Computed values

HfZrO4 (space group Pc), W on Hf's site next to a vacancy of O, polar orthorhombic phase, Hf and Zr in alternate (001) planes, charge +1, spin 1/2, on the O site with 2 Hf and 2 Zr at a mean 2.19 Å, about C1 symmetry, nucleus: Zr with 6 O at 2.06 to 2.23 Å, 3.41 Å from the atom with the most spin
functional: HSE06
remark: hardly checked against measurements for such a metal; the isotropic part is numerically unsure by about 3 MHz; the isotropic part lacks core polarization
⁹¹Zr principal hyperfine coupling constant of smallest magnitude: 12.3 MHz
A(⁹¹Zr) principal value (middle in magnitude): 13.7 MHz
largest-magnitude principal value of the ⁹¹Zr hyperfine tensor: 18.7 MHz

monoclinic zirconium(IV) oxide (space group P2_1/c), substitutional chlorine impurity at the oxygen site complexed with a substitutional fluorine impurity at the oxygen site, charge -1, spin 1/2, on the O site with 3 Zr at a mean 2.09 Å and the O site with 3 Zr at a mean 2.09 Å, about C1 symmetry, nucleus: Zr with 5 O at 2.11 to 2.27 Å, 1 F at 2.35 Å and 1 Cl at 2.41 Å, 4.52 Å from the atom with the most spin
functional: HSE06
remark: hardly checked against measurements for such a metal; this charge is never the stable one; much of the isotropic part may be the PAW potential's error; the isotropic part is numerically unsure by about 3 MHz; the orbital term is left out, and may be large; the isotropic part lacks core polarization
⁹¹Zr principal hyperfine coupling constant of smallest magnitude: -6.00 MHz
A(⁹¹Zr) principal value (middle in magnitude): -7.41 MHz
largest-magnitude principal value of the ⁹¹Zr hyperfine tensor: -7.80 MHz